Calculated properties

rutile TiO2 (space group P42/mnm), Mo on Ti's site, charge +1, spin 1/2, about Cs symmetry, nucleus: Ti with 6 O at 1.93 to 2.01 Å, 3.61 Å from the atom with the most spin, mean of 2 alike by PBEsol on HSE06 geometries (remark: its structure isn't quite that of the measured centre) => Voronoi spin population of the atom 0.020 electrons
wurtzite AlN (space group P6_3mc, no. 186), Hf substituting for Al complexed with Li substituting for Al, charge 0, spin 1/2, about C1 symmetry, nucleus: Hf with 5 N at 1.97 to 2.81 Å, part of the defect, 4.45 Å from the atom with the most spin by PBEsol on HSE06 geometries => Voronoi spin population of the atom 0.003 electrons
hexagonal La2O3 (space group P-3m1), Al on La's site next to Al on La's site, charge +1, spin 1/2, about C1 symmetry, nucleus: La with 7 O at 2.31 to 2.75 Å, 2.75 Å from the atom with the most spin by DD-PBE0 on HSE06 geometries => Voronoi spin population of the atom 0.009 electrons
diamond (C), Pt substitutional, charge +1, spin 1/2, about C3v symmetry, nucleus: C with 4 C at 1.50 to 1.56 Å and 1 Pt at 2.52 Å, 1.5 Å from the atom with the most spin, mean of 3 alike by r2SCAN on HSE06 geometries => Voronoi spin population of the atom -0.002 electrons